Calculated properties

| formula | symmetry | case | method | remark | result |
|---|---|---|---|---|---|
| Mg<sub>2</sub>BaAs<sub>2</sub>O<sub>8</sub> | R-3 | neutral O vacancy (4-fold site), 52-atom supercell, referenced to the pure elements | r2SCAN+D3(BJ)-ATM | - | defect formation energy 2.43 eV |
| Ta-Co compound TaCo | P6<sub>3</sub>/mmc | neutral Ta-on-Co antisite defect, periodic cell with 36 atoms | DFT-r2SCAN | - | density of states within about 0.4 eV of the Fermi level 1.018 states/eV per atom |
| BaY3Ru | P63/mmc | (10-10) surface, 6.7 Å film | DFT-PBEsol | - | density of states within about 0.2 eV of the Fermi level 1.438 states/eV per atom |
| Mn-Ni compound Mn<sub>5</sub>Ni | P-62m | - | DFT (LDA) | - | density of states within about 0.4 eV of the Fermi level 1.278 states/eV per atom |
| SrRh2O6 | P-31m | - | TPSS | - | density of states within about 0.4 eV of the Fermi level 0.717 states/eV per atom; spin polarisation near the Fermi level 1.30 %; largest spin moment on one atom 0.626 μB |
| RuIr2Co2 | - | (0001) film, about 10 Å thick (on the ordered crystal's own axes), with Cu for the outermost Ir | optB86b-vdW | - | net moment 0.43 μB/atom |
| tantalum manganese silicide (Ta<sub>4</sub>MnSi) | P4/mcc | (101) facet, 5.8 Å slab | SevenNet-l3i5 (machine-learned potential) | - | surface energy 2.11 J/m2 |
| rock-salt TiC | Fm-3m | Ru substituting for Ti, on 1 of 16 sublattice sites | DFT-HSE06 | - | density of states within about 0.4 eV of the Fermi level 0.245 states/eV per atom |
| CaCo3B2 | P6/mmm | Lu substituting for Ca, 1 in 6 | TM | - | density of states within about 0.4 eV of the Fermi level 0.451 states/eV per atom |
| strontium copper oxide (Sr<sub>3</sub>Cu<sub>2</sub>O<sub>5</sub>) | Immm | (010) facet, 5.9 Å slab | DFT-HSE06 | - | computed smallest direct gap 1.270 eV |
| Ca-Ag compound Ca<sub>2</sub>Ag | I4/mmm | (100) facet, 9.2 Å slab | DFT-PBEsol | - | work function 3.18 eV |
| Mn3Sb | - | (111) film, about 9 Å thick, with Ni for the outermost Mn | DFT (LDA) | - | work function 4.81 eV |
| gallium lead bromide (Ga<sub>2</sub>PbBr<sub>6</sub>) | R3 | neutral Pb-on-Ga antisite defect (site 1 of 2), 36-atom supercell, referenced to the pure elements | r2SCAN+rVV10 | - | defect formation energy 0.74 eV |
| Au<sub>6</sub>Rb<sub>4</sub>Cs<sub>2</sub>Sb<sub>3</sub>As | Pm | - | r2SCAN0 | doubtful: it includes the strain energy of another functional's geometry | energy of mixing from CsRb2Au3Sb2 and CsRb2Au3As2 in the R-3m structure 1.911 meV/atom |
| Ga2AlN3 | C2221 | neutral Ga vacancy (site 1 of 2), 48-atom cell | DFT-PBEsol | - | net spin moment of the cell 3 μB; largest spin moment on one atom 0.481 μB |
| thallium zirconium bromide (Tl<sub>2</sub>ZrBr<sub>6</sub>) | R-3 | freestanding sheet, 3 ML | r2SCAN+rVV10 | - | ionization energy 6.96 eV |
| cesium copper gold iodide (Cs<sub>2</sub>CuAuI<sub>6</sub>) | I4/mmm | - | DFT-HSE06 | - | computed widest gap near the Fermi level 1.666 eV; computed gap between filled and empty levels 1.284 eV |
| HfMoGa6 | P4/mmm | Ta substituting for Hf, 1 in 4 | BEEF-vdW | doubtful: it includes the strain energy of another functional's geometry | substitution energy 0.92 eV |
| Ta2MoS5Se | Cm | - | rVV10 | - | lowest optical phonon at the zone centre (negative if imaginary) 103.4 cm⁻¹ |
| Co-Fe-Ni compound Co<sub>4</sub>Fe<sub>3</sub>Ni | P-4m2 | - | DFT-PBEsol | - | computed band gap 0.00 eV |
| barium magnesium silicide (BaMg<sub>2</sub>Si<sub>2</sub>) | I4/mmm | (100) facet, 13.8 Å slab | r2SCAN+SOC | - | surface energy 0.95 J/m2 |
| ordered CdS<sub>0.4</sub>Se<sub>0.6</sub> | I-4m2 | - | DFT-HSE06 | - | volume 27.5 Å³/atom |
| MnTi$_3$C$_2$As$_2$ | P3m1, No. 156 | point defect N$_{C}$ (next to 3 Mn and 3 Ti), 1 out of 8 | DFT-PBEsol | - | substitution energy -1.31 eV |
| Mo-Pd-Zn compound MoPd<sub>6</sub>Zn | P4/mmm | neutral Zn-on-Pd antisite defect (next to 4 Mo and 8 Pd), periodic cell with 32 atoms | SG4 | - | density of states within about 0.4 eV of the Fermi level 0.622 states/eV per atom |
| zirconium nitride (Zr<sub>6</sub>N) | C2/m | P substituting for N, on 1 of 4 sublattice sites | DFT-PBEsol | - | substitution energy 2.24 eV |
| Hf-Re-W-Pt compound Hf<sub>6</sub>ReW<sub>2</sub>Pt<sub>3</sub> | Cmmm | - | SCAN | doubtful: it includes the strain energy of another functional's geometry | energy of mixing from Hf2RePt and Hf2WPt in the P4/mmm structure 0.417 meV/atom |
| Nb-Pt compound NbPt<sub>8</sub> | I4/mmm | (001) facet, 3.9 Å slab | rMS-RPBEl | doubtful: it includes the strain energy of another functional's geometry | surface energy 2.28 J/m2 |
| barium zinc silicide (BaZn<sub>2</sub>Si<sub>2</sub>) | I4/mmm | - | BEEF-vdW | - | energy of formation -0.30 eV/atom |
| copper gallium aluminum sulfide (Cu<sub>2</sub>GaAlS<sub>4</sub>) | I-42m | Cl substituting for S, on 1 of 16 sublattice sites | DFT-r2SCAN | doubtful | net spin moment of the cell 0.111 μB; largest spin moment on one atom 0.032 μB |
| Mo3VS6Se2 | P3m1 | neutral O interstitial, 36-atom cell | rVV10 | doubtful: the cells may differ in a second way, such as a distortion that only some of them made, so their differences needn't come from the stated change | density of states within about 0.4 eV of the Fermi level 0.200 states/eV per atom; spin polarisation near the Fermi level -25.09 %; net spin moment of the cell 2.491 μB; largest spin moment on one atom 0.668 μB |
| zirconium titanium vanadium nitride (Zr<sub>2</sub>Ti<sub>2</sub>VN<sub>5</sub>) | I4mm | - | PET-OMat-S (machine-learned potential) | - | energy of formation -1.57 eV/atom |
| yttrium scandium sulfide (YSc<sub>2</sub>S<sub>3</sub>) | P-3m1 | (10-10) facet, 12.9 Å slab | r2SCAN+SOC | - | work function 3.69 eV |